DFT results

With DFT-r2SCAN, we obtain for a free-standing 0.96 nm diameter [111] nanowire of cubic IrAl in Pm-3m (28 atoms/cell, cell formula Al₁₄Ir₁₄, 300 K, I ∥ wire axis) (remark: not checked against measurements; magnetic here, unlike the bulk, perhaps spuriously; functionals differ widely on its moments; another spin state competes) a relative contribution of the majority spin channel to the total ballistic conductance of 26 %.